Computed values

O vacancy with added NH near the interface of SiO2 on the polar faces of 4H-SiC, a-SiO2, 0.9 Å from interface 1 with the Si-terminated (0001) face of 4H-SiC | r²SCAN (remark: one site in one model; this method missed its lab check) | N-H bond distance, charge state 0 1.017 Å | N-H stretch harmonic vibrational frequency in the 0 charge state 3460 1/cm | anharmonic nitrogen-hydrogen stretching wavenumber, charge 0 3302 1/cm | N-D stretch frequency in the harmonic approximation, charge state 0 2528 1/cm | anharmonic N-D LVM wavenumber, q = 0 2444 1/cm
interfacial N dangling bond backed by two Si and one Ga, with H added, in Si3N4 on the polar faces of GaN, a-Si3N4/GaN(0001) Ga-face, interface 1, 1.1 Å into the a-Si3N4 | r²SCAN (remark: one site in one model; this method missed its lab check) | N-H bond distance, charge state 0 1.033 Å | N-H stretch harmonic vibrational frequency in the 0 charge state 3089 1/cm | anharmonic nitrogen-hydrogen stretching wavenumber, charge 0 2820 1/cm | N-D stretch frequency in the harmonic approximation, charge state 0 2257 1/cm | anharmonic N-D LVM wavenumber, q = 0 2115 1/cm